Within transition-state theory on r²SCAN+rVV10, the reaction O-H* + Mo(cht)(CO)3 → O-Mo(CO)3(cht·H)* (Mo(cht)(CO)3 = tricarbonyl(cycloheptatriene)molybdenum) on TiN(111) with θ(O) = 1 at the next N sites and θ(H) = 1/3 on top of the O (at a gas pressure of 10 Pa, in a 0.93 nm² simulation cell) (remark: this method missed its lab check on sticking probabilities; a higher saddle may lie on the way; a lower path may exist; a structure isn't fully relaxed; crowded by its periodic images; with estimated vibrations) is found to have a log10 of the backward rate constant (s⁻¹) at 250 °C of 3.2.

The reaction Hf(MeCp)2Me(OMe) → C14H19HfO* + H* (by C-H scission; Hf(MeCp)2Me(OMe) = methoxo(methyl)bis(methylcyclopentadienyl)hafnium) at a full inhibitor layer of acetic acid (bound by AcOH → C2H3O2* + ½ H2; 7.4 per nm²), less one molecule per cell, on bare W(110) (1.48 nm² cell, gas at 10 Pa) was studied in transition-state theory on r²SCAN+rVV10 (remark: not checked against measurements; a product has no bond to the surface, and might desorb; an unconfirmed saddle; with estimated vibrations), where its log10 of the backward rate constant (s⁻¹) at 250 °C equals 1.7.

The reaction C2H3O2* + NH3 → AcOH + NH2* at a full inhibitor layer of acetic acid (bound by AcOH → C2H3O2* + ½ H2; 7.6 per nm²) on clean Ru(0001) surface (at a gas pressure of 10 Pa, in a 1.57 nm² simulation cell) was studied in transition-state theory on optB88-vdW//r²SCAN+rVV10 (remark: r2SCAN+rVV10 missed its lab check on layers' densities and losses), where its log10 of the backward rate constant (s⁻¹) at 250 °C equals 12.7 and its log10 of the reactive uptake coefficient at 250 °C equals -13.8.

Within transition-state theory on ωB97M-V//r²SCAN+rVV10, the reaction Ru(C6H6)(chd·H)* + H2 → Ru(chd·H)(H2)* + C6H6 (with further changes of bonds) on methylated amorphous SiO2 (a model of SiOCH), with 2.8 Si-CH3 and 1.4 OH per nm², carrying the product of O-H* + Ru(C6H6)(chd) → O-Ru(C6H6)(chd·H)* (at a gas pressure of 10 Pa, in a 1.45 nm² simulation cell) (remark: not checked against measurements; a lower path may exist; one patch of a glass that a learned potential made; other bonds change too; the slab may have a lower form) is found to have a log10 of the backward rate constant (s⁻¹) at 250 °C of 9.4.

The reaction O-H* + Ru(EtCp)2 → O-Ru(EtCp)* + EtCpH (Ru(EtCp)2 = bis(ethylcyclopentadienyl)ruthenium) at a full inhibitor layer of acetylacetone (enol) (bound by Hacac + OH* → C5H7O2* + H2O; 3.3 per nm²), less one molecule per cell, on a-HfO$_{2}$ with an OH site density of 6.7 sites/nm² (at a gas pressure of 10 Pa, in a 1.19 nm² simulation cell) was studied in transition-state theory on optB88-vdW//r²SCAN+rVV10 (remark: not checked against measurements; a higher saddle may lie on the way; from a constrained structure, not a true saddle; one patch of a glass that a learned potential made; with estimated vibrations), where its log10 of the backward rate constant (s⁻¹) at 250 °C equals 6.8 and its log10 of the reactive uptake coefficient at 250 °C equals -26.2.

The reaction O-H* + B2H6 → O-B2H5* + H2 on a-Al$_{2}$O$_{3}$ with an OH site density of 7.2 sites/nm² (at a gas pressure of 10 Pa, in a 1.11 nm² simulation cell) was studied in transition-state theory on HSE06-D3(BJ)//r²SCAN+rVV10 (remark: r2SCAN+rVV10 missed its lab check on sticking probabilities; a higher saddle may lie on the way; one patch of a glass that a learned potential made; other bonds change too; the slab has a lower form), where its log10 of the backward rate constant (s⁻¹) at 250 °C equals 0.4 and its log10 of the reactive uptake coefficient at 250 °C equals -6.5.

Within transition-state theory on rev-vdW-DF2//r²SCAN+rVV10, the reaction Hf(NMe2)4 → C8H23HfN4* + H* (by C-H scission; Hf(NMe2)4 = tetrakis(dimethylamido)hafnium) at a full inhibitor layer of acetylacetone (enol) (bound by Hacac → C5H7O2* + ½ H2; 3.3 per nm²) on clean Mo(110) surface (at a gas pressure of 10 Pa, in a 1.54 nm² simulation cell) (remark: not checked against measurements; a product has no bond to the surface, and might desorb; with estimated vibrations) is found to have a log10 of the backward rate constant (s⁻¹) at 250 °C of 0.9.

The reaction HfCp(NMe2)3 → C11H22HfN3* + H* (by C-H scission; HfCp(NMe2)3 = (cyclopentadienyl)tris(dimethylamido)hafnium) at a full inhibitor layer of diethyl sulfide (bound by Et2S → C4H9S* + ½ H2; 2.7 per nm²) on clean Cu(111) surface (at a gas pressure of 10 Pa, in a 1.48 nm² simulation cell) was studied in transition-state theory on rev-vdW-DF2//r²SCAN+rVV10 (remark: not checked against measurements; a product has no bond to the surface, and might desorb; an unconfirmed saddle; with estimated vibrations), where its log10 of the backward rate constant (s⁻¹) at 250 °C equals 11.0.